DFT results

At the PBEsol level, Ca2AuN (space group #160) shows a computed band gap of 0.62 eV.

At the HSE06 level, NaLa2NbO6 (space group #146) shows a computed band gap of 5.34 eV.

At the HISS level, TaVSi2P2 (space group #99) shows a computed band gap of 0.00 eV.

According to PBEsol, RbTl2NbSe4 (space group #121) has a computed band gap of 1.78 eV.

According to HSE06, Cd2Zn2STe3 (space group #25) has a computed band gap of 1.58 eV.

At the DD-RSH-CAM level, RbLiGa2S4 (space group #82) (ε_biax = +3% in the (100) plane) shows a computed band gap of 4.18 eV.

At the PBEsol level, C40 CrSi2 shows a computed band gap of 0.34 eV. In experiments on it, the band gap is 0.35 eV (C40 hexagonal, indirect).

At the HISS+SOC level, TiTaCo2Si2 (space group #38) shows a computed band gap of 0.00 eV.

According to HSE06, Ba5Te3SSe (space group #8) has a computed band gap of 2.36 eV.

According to HSE06, Ta2HfAl9 (space group #69) has a computed band gap of 0.00 eV.

At the LDA level, TaNbAsP (space group #25) shows a computed band gap of 0.00 eV.

According to DD-r2SCANH, CuAg3Si2Se6 (space group #1) (at 0.5 gigapascals) has a computed band gap of 1.73 eV.

At the HSE06 level, Sc2CS (space group #160) (ε_biax = -1% in the (0001) plane) shows a computed band gap of 0.86 eV.

At the SCAN level, In3GaN2SbP (space group #8) shows a computed band gap of 0.00 eV.

According to HSE06, LaScSe3 (space group #62) has a computed band gap of 2.26 eV.

At the HSE06 level, anti-rutile Ti2N (under uniaxial strain of +0.75% in the [110] direction) shows a computed band gap of 0.00 eV.

At the rev-vdW-DF2 level, NbTe2H (space group #160) shows a computed band gap of 0.88 eV.

According to HSE06, CsYLuF7 (space group #38) has a computed band gap of 8.86 eV.

According to LDA, MnPd2In (space group Fm-3m) (+1.5% biaxial strain in the (001) plane) has a computed band gap of 0.00 eV.

At the optB88-vdW level, Pb3SnSeTe3 (space group P4/mmm) (remark: doubtful: the gap is so narrow that the bands may be crossed or inverted) shows a computed band gap of 0.03 eV.

According to PBEsol, zinc-blende ZnS (space group F-43m) (+0.8% biaxial strain in the (110) plane) has a computed band gap of 1.99 eV. In experiments on unstrained ZnS (sphalerite, F-43m), the band gap is 3.6 eV.

According to HSE03, V3Se (space group #223) (at the lattice parameters of Nb3Se) has a computed band gap of 0.00 eV.

According to WC+SOC, Ca2Rh (space group #139) has a computed band gap of 0.00 eV.

According to LAK, NbZn2Ga (space group #123) (uniaxial ε_[100] = -2.25%, ε_⊥ = 0) has a computed band gap of 0.00 eV.

According to HISS+SOC, LaIr2Zn2 (space group I4/mmm) has a computed band gap of 0.00 eV.

At the PBEsol level, Ba2HfTiRh2P4 (space group #21) shows a computed band gap of 0.00 eV.

According to B1WC, MgBeSi2As4 (space group #82) has a computed band gap of 1.87 eV.

At the r2SCAN+SOC level, chalcopyrite AgAlTe2 (under uniaxial strain of -1.6% in the [110] direction) shows a computed band gap of 1.54 eV. In the lab, unstrained AgAlTe2 (chalcopyrite, I-42d) shows a band gap of 2.27 eV (direct).

At the PBEsol0 level, Cd3Zn2Se4Te (space group #44) shows a computed band gap of 1.85 eV.

At the MN12-SX level, Cs2NaTaTe3Se (space group Cm) shows a computed band gap of 2.05 eV.

According to HSE06, PbCd4Se5 (space group I-4) has a computed band gap of 2.10 eV.

At the HSE06 level, TiCu2 (space group #63) shows a computed band gap of 0.00 eV.